Calculated properties

volume diffusion of hafnium in rhodium was studied in RPBE (remark: the same calculation in r2SCAN missed its lab check), where its migration barrier of the pair of substitutional Hf and a vacancy on Rh sites equals 1.71 eV.